Simulation summary

| Formula | Case | Method | Remark | Result |
|---|---|---|---|---|
| a-Si3N4 slab terminated by NH2 (4.3 nm⁻²) and NH (4.3 nm⁻²) | MoO2Cl2 adsorbed on a full inhibitor layer of acetic acid (bound by AcOH + NH2* → C2H3O2* + NH3; 4.3 per nm²), less one molecule per cell,, 1.16 nm² supercell, gas pressure 10 Pa | transition-state theory on r2SCAN+rVV10 | not checked against measurements; one patch of a glass that a learned potential made; the slab has a lower form; with estimated vibrations | log10 of the equilibrium fractional coverage by the intact molecule at 400 °C, ignoring reactions -3.7 |
| Ru(0001) with O adatoms occupying 25% of the hcp hollow sites in a (2×2) array | butanethiol adsorbed, 1.01 nm² supercell, gas pressure 10 Pa | transition-state theory on optB88-vdW//r2SCAN+rVV10 | not checked against measurements | log10 of the equilibrium fractional coverage by the intact molecule at 250 °C, ignoring reactions 0.0 |
| methylated a-SiO2 representing SiOCH, with surface densities of 2.8 nm⁻² for Si-CH3 and 1.4 nm⁻² for OH | Hf(NO3)4 adsorbed, 1.45 nm² supercell, gas pressure 10 Pa | transition-state theory on rev-vdW-DF2//r2SCAN+rVV10 | not checked against measurements; one patch of a glass that a learned potential made; the slab may have a lower form | log10 of the equilibrium fractional coverage by the intact molecule at 250 °C, ignoring reactions -8.5 |
| clean W(110) | bis(tert-butylimido)bis(dimethylamido)molybdenum adsorbed on a full inhibitor layer of acetic acid (bound by AcOH → C2H3O2* + ½ H2; 7.4 per nm²), 1.48 nm² supercell, gas pressure 10 Pa | transition-state theory on r2SCAN+rVV10 | not checked against measurements; with estimated vibrations | log10 of the equilibrium fractional coverage by the intact molecule at 250 °C, ignoring reactions -10.1 |
| amorphous Al2O3 with 7.2×10¹⁴ OH/cm² | tricarbonyl(trimethylenemethane)ruthenium adsorbed on a full inhibitor layer of ethanol (bound by EtOH + OH* → C2H5O* + H2O; 5.4 per nm²), less one molecule per cell,, 1.11 nm² supercell, gas pressure 10 Pa | transition-state theory on HSE06-D3(BJ)//r2SCAN+rVV10 | not checked against measurements; one patch of a glass that a learned potential made; the slab has a lower form; with estimated vibrations | log10 of the equilibrium fractional coverage by the intact molecule at 250 °C, ignoring reactions -7.1 |
| clean TiN(100) surface | bis(ethylcyclopentadienyl)ruthenium adsorbed on a full inhibitor layer of butanethiol (bound by BuSH → C4H9S* + ½ H2; 5.6 per nm²), less one molecule per cell,, 1.78 nm² supercell, gas pressure 10 Pa | transition-state theory on r2SCAN+rVV10 | not checked against measurements; the reference layer relaxed to a lower form; with estimated vibrations | log10 of the equilibrium fractional coverage by the intact molecule at 250 °C, ignoring reactions -9.2 |
| amorphous HfO2 with 6.7×10¹⁴ OH/cm² | HfI4 adsorbed on a full inhibitor layer of trimethoxy(propyl)silane (bound by Si(nPr)(OMe)3 + H* → SiC5H13O2* + CH4O; 2.5 per nm²), 1.19 nm² supercell, gas pressure 10 Pa | transition-state theory on rev-vdW-DF2//r2SCAN+rVV10 | not checked against measurements; one patch of a glass that a learned potential made; with estimated vibrations | log10 of the equilibrium fractional coverage by the intact molecule at 250 °C, ignoring reactions -10.3 |